Calculated properties

Formula; Symmetry; Case; Method; Result
ScHf7Os8; Pm-3m, No. 221; spin-orbit: if heavy; the bands' velocities (r2SCAN, with PBEsol's spin-orbit correction); r2SCAN plasma frequency 4.20 eV
Ti4Ag9C3; R-3m, No. 166; -; DFT-r2SCAN; "r2SCAN plasma frequency 4.56 eV; 300 K resistivity of 8-nm-wide square nanowires calculated with the r²SCAN functional 15.2 uOhm cm; Ziman resistivity ρe-ph at T = 77 K (r²SCAN) 1.64 uOhm cm; Drude mean free time of electrons at room temperature from the r2SCAN functional 21.3 fs; temperature coefficient of the phonon-limited resistivity at room temperature in r2SCAN 0.388 % per K; ρ_max/ρ_min over crystal directions 17.84"
HfZr5N4; C2/m, No. 12; -; the bands' velocities (r2SCAN, with PBEsol's spin-orbit correction); r2SCAN plasma frequency 3.38 eV
Ni9In7Ga2; P6/mmm, No. 191; -; DFT-r2SCAN; "r2SCAN plasma frequency 4.89 eV; Ziman resistivity ρe-ph at T = 77 K (r²SCAN) 1.70 uOhm cm; Drude mean free time of electrons at room temperature from the r2SCAN functional 19.6 fs; temperature coefficient of the phonon-limited resistivity at room temperature in r2SCAN 0.359 % per K; ρ_max/ρ_min over crystal directions 5.94; electrical resistivity due to phonon scattering at room temperature along the least resistive direction 4.64 uOhm cm"
WB2; R-3m; spin-orbit: if heavy; the bands' velocities (r2SCAN, with PBEsol's spin-orbit correction); r2SCAN plasma frequency 3.58 eV
Sc8ZrN6; R-3, No. 148; -; DFT-r2SCAN; "r2SCAN plasma frequency 3.22 eV; 300 K resistivity of 8-nm-wide square nanowires calculated with the r²SCAN functional 31.7 uOhm cm; Ziman resistivity ρe-ph at T = 77 K (r²SCAN) 1.19 uOhm cm; Drude mean free time of electrons at room temperature from the r2SCAN functional 19.5 fs; temperature coefficient of the phonon-limited resistivity at room temperature in r2SCAN 0.473 % per K; ρ_max/ρ_min over crystal directions in r2SCAN 5.85"
CaZn2Al2Ge2; P-3m1; -; DFT-r2SCAN; "r2SCAN plasma frequency 3.14 eV; 300 K resistivity of 8-nm-wide square nanowires calculated with the r²SCAN functional 44.3 uOhm cm; Ziman resistivity ρe-ph at T = 77 K (r²SCAN) 7.05 uOhm cm; Drude mean free time of electrons at room temperature from the r2SCAN functional 13.3 fs; temperature coefficient of the phonon-limited resistivity at room temperature in r2SCAN 0.353 % per K; ρ_max/ρ_min over crystal directions 808.02"
AcMg2Cd4; I4/mmm, No. 139; -; the bands' velocities (r2SCAN, with PBEsol's spin-orbit correction); r2SCAN plasma frequency 4.37 eV
Pt3Sn2Bi; Cmcm, No. 63; -; the bands' velocities (r2SCAN, with PBEsol's spin-orbit correction); r2SCAN plasma frequency 4.12 eV
KAg3Au2; P6/mmm, No. 191; spin-orbit: if heavy; the bands' velocities (r2SCAN, with PBEsol's spin-orbit correction); r2SCAN plasma frequency 5.86 eV